Calculated properties

r2SCAN meta-GGA gives LaNiP in P-6m2, no. 187 a V/N of 19 Å3/atom.